With r²SCAN, we obtain for Gd3Al4CmO12 in Pm, monoclinic an Al–O nearest-neighbor distance of 1.90 angstrom, a Gd–O nearest-neighbor distance of 2.30 angstrom and a Cm–O nearest-neighbor distance of 2.34 angstrom.